Calculated properties

Rb3SbSeTe3 [R3m] / PBEsol (remark: doubtful) / εs: 8.7
MoPO5 [C2/c] / PBEsol / magnetic moment per atom: 0.14 Bohr magnetons per atom
2H-WTe2, [11-20] axis strained uniaxially by +1.5% / HLE17 / reflectance R at λ = 589 nm: 44.31 % / real refractive index (589 nm): 4.370 / k (589 nm): 1.597 / real refractive index (193 nm): 1.454 / k (193 nm): 1.745
CrSCl [P3m1], at 6 GPa / HSE06+BSE / binding energy of the first direct exciton: 0.781 eV / photon energy of the first optically allowed exciton resonance: 2.486 eV
Ge5C [Fmmm], in the unit cell of Si5C / PBEsol / average DOS within approximately ±0.4 eV of the Fermi level: 0.159 states/eV per atom
Ta6Ni7 [R-3m] / N12 / E_f: -0.23 eV atom⁻¹
SnS2 [R-3m], +1.5% equibiaxial strain in (10-10) / vdW-DF (remark: doubtful) / harmonic mean of the directional hole effective masses: 1.261 m0
NiO, two-dimensional crystal / WC / average DOS within approximately ±0.2 eV of the Fermi level: 0.687 states/eV per atom / spin polarisation of the electronic states near the Fermi level: -39.97 % / largest atomic spin magnetic moment: 0.871 μB